Computed values

| Crystal | Symmetry | Case | Functional | Remark | Result |
|---|---|---|---|---|---|
| TiTaO4 | P2/c | (010) surface, 5.6 Å film | HSE06 | - | largest on-site spin moment 0.724 Bohr magnetons |
| ZrTiVN3 | P3m1 | C substituting for N (next to 3 V and 3 Zr), 16.7% C | LDA | - | average DOS within approximately ±0.4 eV of the Fermi level 0.488 states/eV per atom |
| B2BaIrRh(100) slab | I-4m2, No. 119 | 7.8 Å thin film | HSE06 | - | calculated VBM–CBM gap 0.00 eV |
| AsBaCu | P2_13, No. 198 | point defect La_Ba, on 1 of 16 sublattice sites | LDA | doubtful: it includes the strain energy of another functional's geometry | substitution energy E_sub 0.38 eV |
| Al3GaIn2Sb6 | Pm, No. 6 | neutral point defect V_Sb (site 5 of 6), 24-site supercell, all Δμ = 0 relative to the elemental phases | SevenNet-l3i5 (machine-learned potential) | - | formation enthalpy 2.13 eV |
| AuK5O2Te | P4/mmm, No. 123 | - | PBEsol+D3(BJ) | - | formation energy from the elements -1.12 eV/atom |
| scheelite-type O4VY | - | point defect Ni_V, Ni doping level: 25% | GAM | doubtful: the cells may be in different spin or electronic states, so their differences needn't come from the stated change | total spin moment ms of the cell 4.999 Bohr magnetons; largest on-site spin moment 1.948 Bohr magnetons |
| FTi | R-3m, No. 166 | sheet, 2-layer | r²SCAN | - | work function Φ 4.09 eV |
| EuTl3 | Pm-3m, No. 221 | - | PBEsol | - | net spin moment 1.76 μB per atom |
| ferroelectric LiNbO3 | - | point defect Au_Li, on 1 of 8 sublattice sites | PBEsol | - | substitution energy E_sub 5.52 eV |
| CsCuS(100) slab | Cmcm, No. 63 | 5.3 Å thin film | r²SCAN | - | EA 0.39 eV |
| LaSe2(100) slab | Immm, No. 71 | 4.3 Å thin film | PBEsol | - | surface formation energy 0.56 J/m2 |
| Nb3VO10 | Pm | - | HSE06+D3 | - | ρ_calc 4.609 g/cm^3; average nearest-neighbor distance 1.782 Å; a-axis length 6.552 Å; unit cell dimension b 3.724 Å; c-axis lattice parameter 7.230 Å; ∠(a, c) of the conventional cell 90.86 deg |
| Y3RhNi | P21/m | (010) surface, 11.8 Å film | r²SCAN | - | work function Φ 3.06 eV |
| PtTi(110) slab | P4/mmm, No. 123 | 5.9 Å thin film | PBEsol | - | average DOS within approximately ±0.2 eV of the Fermi level 1.527 states/eV per atom |
| SbTa | P2_13, No. 198 | - | r²SCAN | - | ν (Hill average) 0.310; vL (polycrystal) 4.394 km/s; vt (polycrystal) 2.304 km/s; elastic Debye temperature θD 283.3 K |